Calculated properties

When the etch step (*Ge)GeBr3 → *GeBr + GeBr2(g) (GeBr2 leaving; once the site has reacted with 2 Br2) on Ge(100)(2×1) with two Br atoms per dimer (one on each Ge) (1.28 nm² supercell) is calculated with HSE06-D3(BJ)//r2SCAN+rVV10 (remark: r2SCAN+rVV10 missed its lab check on barriers; includes the strain of a crowded layer; other bonds change too), the overall barrier (largest rise from any state to a later one, desorption included) is 0.55 eV.
We ran PBEsol ΔSCF on r2SCAN+rVV10 geometries on an O atom (in C5H8O2; bonded to C, and to Si of the surface; accepting an H bond from O) of reacted acetylacetone (enol) (inserted into a surface Ge-Si bond) on Si0.5Ge0.5(100) with all dimers as OH–Si–Ge–H, alternating in orientation along the row (adsorbate coverage of 0.82 per nm²) (remark: not checked against measurements; one random arrangement of the alloy; other products may be lower) and found that its core-level O 1s binding-energy shift (relative to O bonded to C in gaseous Hacac) is -0.97 eV.
We ran scalar-relativistic PBE0 on an isolated pair of neutral H and B atoms (lowest electronic state found, relative to the separate atoms) (remark: not checked against measurements) and found that its interaction energy (0.05 Å apart) is 1125.9 eV, its interaction energy (0.07 Å apart) is 733.6 eV, its interaction energy (0.1 Å apart) is 453.0 eV, its interaction energy (0.125 Å apart) is 330.2 eV, its interaction energy (0.15 Å apart) is 252.9 eV and its interaction energy (0.2 Å apart) is 162.9 eV.
We ran harmonic transition-state theory on rev-vdW-DF2 on CH2NH2* → CHNH2* + H* on the Mo/Si-terminated (110) surface of tetragonal MoSi2 (remark: this method missed its lab check on barriers) and found that its log10 of the forward rate constant in s⁻¹ (200 °C) is 5.4, its log10 of the forward rate constant in s⁻¹ (300 °C) is 6.6, its log10 of the forward rate constant in s⁻¹ (400 °C) is 7.4 and its log10 of the backward rate constant in s⁻¹ (300 °C, per site at unit coverages) is 6.8.
We ran PBEsol on rescaled r2SCAN geometries (VASP) on N on Si's site at the intrinsic stacking fault on (111) in Si (space group Fd-3m) (charge +1, relative to its site in the bulk) (remark: not checked against measurements) and found that its site energy (0.4 Å from the fault's middle, in hexagonal stacking) is 0.016 eV, its site energy (2.8 Å from the fault's middle, in hexagonal stacking) is 0.044 eV and its site energy (3.6 Å from the fault's middle, in cubic stacking) is 0.000 eV.
When an O atom (bonded to 3 In and 1 Zn; 3.90 Å from the defect) at an O vacancy (charge +2; the missing O was bonded to 2 In and 2 Zn; nearest metals Zn at 1.9 Å, In at 2.2 Å, In at 2.3 Å, Zn at 2.5 Å and In at 3.6 Å) in amorphous indium gallium zinc oxide with an atomic ratio of In:Ga:Zn = 3:1:2 is calculated with r²SCAN (remark: such values missed their lab check; a learned potential made the glass), the quadrupole coupling C_Q of ¹⁷O is -2.60 MHz and the field-gradient asymmetry η is 0.46.
We ran r²SCAN on an In atom (neighbours O at 2.06, 2.09, 2.20, 2.21, 2.28 and 2.29 Å; nearest metal Ga at 2.90 Å) in amorphous In-Ga-Zn oxide (In:Ga:Zn = 1:1:2) (defect-free, quenched sample 4) (remark: not checked against measurements; a learned potential made the glass) and found that its initial-state In 1s binding-energy shift (relative to its element's mean in the defect-free film) is -0.23 eV.
We ran r2SCAN+rVV10//rev-vdW-DF2 on CH3OH adsorbed on Mo(110) precovered with 1.7 PhEt per nm² (1.75 nm² cell, PhEt: ethylbenzene) (remark: the same calculation in rev-vdW-DF2 missed its lab check on clean surfaces; the search may have missed a lower arrangement of the layer) and found that its adsorption energy (negative if bound) is -0.71 eV.
When wurtzite AlN co-doped with Zn (4.17% of cation sites) and V (2.08% of cation sites) (stress-free, Al45Zn2VN48 SQS supercell, one configuration) is calculated with LDA, the static permittivity perpendicular to c (at fixed strain) is 8.64 and the static permittivity along c (at fixed strain) is 10.41.
When the Si_{N} defect in wurtzite gallium mononitride (space group P63mc) is calculated with DD-RSH-CAM (remark: this method missed its lab check on levels), the emission width at 300 K (hole capture at charge -1) is 0.46 eV.
When a freestanding 0.84-nm-thick (001)-oriented thin film of nickel monosilicide (space group Pnma) (atomic layers: 12, termination: Si on Ni (both surfaces), as-cut outer layer spacing: 0.59 Å, adsorbate: F (ordered, top surface), coverage: 5.9 atoms/nm², temperature: 300 K, current direction: [100]) is calculated with RPBE on rescaled r2SCAN geometries (remark: not checked against measurements), the ballistic conductance per width (Fermi level shifted by -0.2 eV) is 4.22 G₀/nm, the ballistic conductance per width (Fermi level shifted by -0.1 eV) is 4.78 G₀/nm, the ballistic conductance per width (Fermi level shifted by +0.1 eV) is 3.70 G₀/nm and the ballistic conductance per width (Fermi level shifted by +0.2 eV) is 4.11 G₀/nm.
When the Fe_{Ga} defect in indium gallium zinc oxide (space group P2/m) (Ga and Zn ordered in rows, charge +1, spin 2, about Cs symmetry, nucleus: Zn with 4 O at 1.97 to 2.00 Å, 3.33 Å from the atom with the most spin, mean of 2 alike) is calculated with PBEsol on HSE06 geometries, the net spin on the atom (in its Voronoi cell) is 0.014 electrons.
When the reaction Ru(chd)(CO)2* + H2 → Ru(chd)(CO)2(H2) (which leaves the surface) on amorphous Si3N4 with 4.3 NH2 and 4.3 NH per nm², carrying the product of Ru(chd)(CO)3 → Ru(chd)(CO)2* + CO (1.16 nm² surface unit cell) is calculated with HSE06-D3(BJ)//r2SCAN+rVV10 (remark: not checked against measurements; its edge-sharing tetrahedra may be unusually reactive; one patch of a glass that a learned potential made; the slab has a lower form), the activation barrier (from the adsorbed state) is 0.86 eV, the transition-state energy (relative to the separated reactants) is 0.67 eV, the reaction energy (from the separated reactants to the adsorbed products) is 0.04 eV, the reaction energy (from the separated reactants to the separated products) is 0.81 eV and the desorption energy of the gaseous product is 0.76 eV.
When the P21/c monoclinic phase of HfO2 with Ce dopants occupying 3.12% of cation sites (stress-free, Hf31CeO64 SQS supercell, one configuration) is calculated with HSE06 on r2SCAN+rVV10 geometries (remark: not checked against measurements), the computed band gap (counting any defect levels) is 4.10 eV.
We ran optB88-vdW//rev-vdW-DF2 on the elementary step RhI2* + * → RhI* + I* on Rh(111) (remark: the same calculation in rev-vdW-DF2 missed its lab check; the saddle has no imaginary mode on a rigid slab) and found that its activation barrier from the adsorbed reactant is 0.33 eV.
When an O atom (neighbours Ga at 1.87 Å (which has 3 O), Ga at 1.88 Å (5 O), Ga at 1.94 Å (5 O); 3.18 Å from the defect) at an O vacancy (charge +1; the missing O was bonded to 1 In and 3 Ga; nearest metals Ga at 1.9 Å, Ga at 2.2 Å, Ga at 2.3 Å, In at 2.5 Å and Ga at 3.4 Å) in amorphous In-Ga-O with In:Ga = 1:5 is calculated with r²SCAN (remark: a learned potential made the glass; this form is never the stable one in HSE06), the net s spin on the atom (in its PAW sphere) is 0.008 electrons and the net p spin on the atom (in its PAW sphere) is 0.039 electrons.